hydroxylated α-cristobalite SiO₂(101) (single silanols, 4.9 OH/nm²), surface O atom (bonded to Si, and to W of the adsorbate; 0.3 Å below the adsorbate-free surface's top heavy atom) beside the adsorbed product of the step O-WCl4* + H2O → O-WCl3(OH)* + HCl (earlier: WCl5 binds at O-H and loses Cl as HCl), surface coverage 0.61 nm⁻² by r2SCAN ΔSCF on r2SCAN+rVV10 geometries (remark: its lab check passed, but had no case like this; the product may have lower forms) → O 1s core-level binding energy (CLBE, from the surface's pre-adsorption vacuum level, aligned to one measured peak) 537.65 eV, O 1s binding energy shift relative to the substrate peak -0.32 eV, O 1s initial-state shift vs. the substrate line 0.74 eV, final-state contribution to the O 1s core-level shift relative to the substrate peak -1.06 eV